{"compound": "(101̄) CoB₂S₄O₁₆ surface", "space_group": "P2₁/c, No. 14", "system": "O (out of 3 O) termination above O, S, half a layer of O, O, S, BO, 2 O (out of 3 O) and Co, from the bulk band edges", "method": "r²SCAN+U", "ionization potential (IP) [eV]": 9.64}
{"compound": "Mo₂O₄(P₂O₇)", "space_group": "Pnma, No. 62", "system": "F_O, Wyckoff site 4c, atomic coordinates 0.05, 0.25, 0.08", "method": "r²SCAN with HSE06 band edges", "PL FWHM (300 K, hole capture, initial charge 0) [eV]": 0.75}
{"compound": "(100) intermetallic Ca₂Au₂Pb surface", "space_group": "P4/mbm, No. 127", "system": "Pb termination above Au and, on the other side, Au termination above Ca", "method": "r2SCAN", "surface energy averaged over both terminations [J/m²]": 0.82, "mean direction-averaged surface stress (tensile positive) [N/m]": 1.1}
{"compound": "rock-salt ScS", "space_group": "Fm-3m", "system": "(111) surface, ending in half a plane of Sc over S", "method": "r2SCAN", "outward relaxation of surface Sc atoms relative to the slab center [Å]": -0.33}
{"compound": "Mg2ZnSeS2", "space_group": "Cmc21", "system": "Al on Mg's site", "method": "HSE06", "remark": "further charges may be stable", "(0/+) CTL above the VBM [eV]": 3.75, "donor ionization energy (0/+) [eV]": 0.06}
{"compound": "strontium yttrium oxide", "space_group": "Fd3̄m, No. 227", "system": "Y_Sr", "method": "r²SCAN with HSE06 band edges", "remark": "further charges may be stable", "unpaired electron count at charge +1": 0.00, "unpaired electron count at charge 0": 1}
{"compound": "Cu₂Cd₀.₆₂₅Zn₀.₃₇₅GeS₄", "space_group": "Pmn2₁, No. 31", "system": "random solid solution", "method": "HSE06", "computed energy gap [eV]": 1.71}
{"compound": "Cu2InAlS4", "space_group": "I-42m", "system": "F on S's site", "method": "HSE06", "(0/+) CTL above the VBM [eV]": 1.19, "donor ionization energy (0/+) [eV]": 0.57, "acceptor ionization energy (−/0) [eV]": 1.20, "(−/0) CTL below the CBM [eV]": 0.56}
{"compound": "KBiP2S7", "space_group": "P21/c", "system": "(010) surface, ending in S over KS", "method": "r²SCAN+rVV10", "outward relaxation of surface S atoms relative to the slab center [Å]": 0.10}
{"compound": "Ba₂LaSbO₆", "space_group": "R3̄, No. 148", "system": "V_Ba, under the most favorable growth conditions for the defect", "method": "r²SCAN with HSE06 band edges", "remark": "further charges may be stable", "ΔEf(q = +2) with the Fermi energy at the VBM [eV]": 3.03, "ΔEf(q = 0) with the Fermi energy at the VBM [eV]": 3.95, "ΔEf(q = -1) with the Fermi energy at the VBM [eV]": 4.40, "ΔEf(q = -2) with the Fermi energy at the VBM [eV]": 5.49}
{"compound": "(311̄) barium carbide surface", "space_group": "C2/c, No. 15", "system": "BaC₂ termination above BaC₂, from the bulk band edges", "method": "HSE06", "ionization potential (IP) [eV]": 5.26}
{"compound": "BaAs₂O₆", "space_group": "C2/c, No. 15", "system": "N_O, 8f lattice site located at 0.18, 0.38, 0.04", "method": "r²SCAN with HSE06 band edges", "PL band width W(300 K) for electron capture by the 0 state [eV]": 0.73}